Calculated properties

AgHfSc(001) surface (#62), 12.0 Å thick by HSE03 => density of states N(E) averaged over approximately EF ± 0.2 eV 1.166 states/eV per atom
Ru₂Ta₁₆C₉ (#12), near configuration by r²SCAN+SOC (remark: doubtful: it includes the strain energy of another functional's geometry) => pair binding energy (negative = bound) 0.128 eV
FeLiCs₂Cl₆(110) surface (#225), 7.1 Å thick by hybrid DFT (HSE06) (remark: not the ground state) => computed band gap 3.28 eV
TlSe-type InGaSe2 (I4/mcm), (100) surface, 12.2 Å film by DFT (LDA) => workfunction 5.00 eV